DFT results

Within r2SCAN meta-GGA, a freestanding 1.17-nm-thick (101̄0)-oriented thin film of hexagonal Ru (P6₃/mmc) (10 atomic layers thick, both surfaces Ru-terminated and cut 0.78 Å above the subsurface layer, top surface covered by an ordered Cl overlayer of 8.7 atoms nm⁻²) (remark: this method missed its lab check on elements' work functions; magnetic here, unlike the bulk, perhaps spuriously) is found to have a work function (mean of the top and bottom faces) of 4.99 eV. initially bare ZrN(100), after adsorbing 28.6 H per nm² (0.84 nm² cell) was studied in RPBE//r2SCAN+rVV10 (remark: a rebuilt layer, which a real surface needn't reach), where its work function equals 3.47 eV and its change in work function from the unmodified surface equals 1.35 eV. NbN(100), starting from the clean surface, with 10.3 N per nm² each exchanged for 3 F (simulation cell with a 0.78 nm² cross-section parallel to the surface) was studied in RPBE//r2SCAN+rVV10 (remark: a rebuilt layer, which a real surface needn't reach; the slab may be too thin), where its work function equals 5.91 eV and its change in work function from the unmodified surface equals 2.91 eV. Within rev-vdW-DF2, an acetylacetonate (acac) adlayer on Rh(100) (1.82 nm² cell, acac: acetylacetonate) is found to have a work function (3.9 per nm²) of 3.90 eV, a mean Bader charge per adsorbate (3.9 per nm²) of -0.58 e, a work function (4.4 per nm²) of 4.55 eV, a mean Bader charge per adsorbate (4.4 per nm²) of -0.53 e, a work function (5.0 per nm²) of 4.65 eV and a mean Bader charge per adsorbate (5.0 per nm²) of -0.49 e. A free-standing 1.2 nm diameter [2-1-10] nanowire of Pd2Al3 (P-3m1) (30 atoms per repeat, as Al18Pd12) was studied in PBEsol on rescaled r2SCAN geometries (remark: this method missed its lab check on elements' work functions), where its work function equals 4.34 eV. Within RPBE//r2SCAN+rVV10, initially bare Au(100), after adsorbing 17.8 Cl per nm² (1.34 nm² cell) (remark: a lower structure may exist; a rebuilt layer, which a real surface needn't reach; r2SCAN+rVV10 missed its lab check on level shifts) is found to have a work function of 6.76 eV and a change in work function from the unmodified surface of 1.91 eV. Within PBEsol on rescaled r2SCAN geometries, a free-standing 0.6 nm diameter [110] nanowire of TaC (Fm-3m) (8 atoms per repeat, as Ta4C4) (remark: this method missed its lab check on elements' work functions; counted from a Fermi level inside its gap) is found to have a work function of 3.97 eV. Within r2SCAN meta-GGA, a freestanding 3.01-nm-thick (111)-oriented thin film of tetragonal TiAl intermetallic (P4/mmm) (13 atomic layers thick, indices refer to the four-atom unit cell) (remark: this method missed its lab check on elements' work functions; magnetic here, unlike the bulk, perhaps spuriously) is found to have a work function of 4.35 eV. clean CoSi₂(111) (Si-Co-Si trilayer at the surface) after uptake of 12.8 Cl/nm² (simulation cell with a 1.10 nm² cross-section parallel to the surface) was studied in RPBE//r2SCAN+rVV10 (remark: a rebuilt layer, which a real surface needn't reach), where its work function equals 5.15 eV and its change in work function from the unmodified surface equals 0.10 eV. layer of N adatoms on the (0001) surface of Ti₅Si₃ with mixed Si-Ti termination (1.44 nm² of surface per periodic cell) was studied in rev-vdW-DF2 (remark: the surface itself rearranges; may be far too high, as forms that rebuild the surface were set aside), where its work function (16.7 per nm²) equals 5.52 eV and its mean Bader charge per adsorbate (16.7 per nm²) equals -1.80 e. Within RPBE//r2SCAN+rVV10, the Nb(110) surface carrying 9.8 adsorbed bromine atoms per nm², with no termination before adsorption (simulation cell with a 0.92 nm² cross-section parallel to the surface) (remark: r2SCAN+rVV10 missed its lab check on level shifts) is found to have a work function of 3.79 eV and a change in work function from the unmodified surface of -0.60 eV. Within r2SCAN meta-GGA, a free-standing [0001] nanowire (d = 0.87 nm) of hexagonal tantalum silicide (TaSi₂) (P6₂22) (27 atoms per unit cell, composition Ta₉Si₁₈) (remark: this method missed its lab check on elements' work functions; partly reconstructed from the ideal cut; magnetic here, unlike the bulk, perhaps spuriously) is found to have a work function of 4.42 eV. the initially clean (100) surface of cubic TaN after 2.6 N per nm² were each replaced by 2 O (simulation cell with a 0.77 nm² cross-section parallel to the surface) was studied in r2SCAN+rVV10 (remark: a rebuilt layer, which a real surface needn't reach; r2SCAN+rVV10's magnetism here may be an artefact; the starting surface has a lower form), where its work function equals 4.46 eV and its change in work function from the unmodified surface equals 1.34 eV. Within RPBE on rescaled r2SCAN geometries, a free-standing 0.58 nm diameter [001] nanowire of HfSi2 (Cmcm) (6 atoms per repeat, as Hf2Si4) (remark: this method missed its lab check on elements' work functions) is found to have a work function of 4.07 eV. A freestanding 0.21-nm-thick (110)-oriented thin film of cubic PtAl₂ intermetallic (Fm3̄m) (1-atom-thick layer) was studied in RPBE on rescaled r2SCAN geometries (remark: this method missed its lab check on elements' work functions), where its work function equals 4.26 eV. Within RPBE on rescaled r2SCAN geometries, a free-standing [001] nanowire (d = 0.98 nm) of orthorhombic Cu₃Al intermetallic (Pmmn) (stoichiometry Al₇Cu₂₁, 28 atoms per cell along the wire, b longer than a) (remark: this method missed its lab check on elements' work functions) is found to have a work function of 4.29 eV.